VMn2Zn (space group P4/mmm) by PBEsol (remark: doubtful) -> a-axis length 2.913 Å, length of lattice vector c 5.664 Å, crystal density 7.817 g/cc, average nearest-neighbor distance 2.479 Å, minimum distance between any two atoms 2.458 Å
Au2PdSn intermetallic (space group I-4m2) by MACE-MPA-0 (machine-learned potential) -> lowest zone-center optical phonon frequency (negative if imaginary) 60.42 cm^-1
CoCu3 intermetallic (space group P-6m2), (11-20) face, t_film = 3.7 Å by r²SCAN -> net magnetic moment μ 0.5 Bohr magnetons per atom
yttrium copper silicide YCuSi (space group Pmmm), neutral B_i, 24-atom cell, μ_i = μ_i(pure element) by PBEsol -> defect formation energy 1.0 eV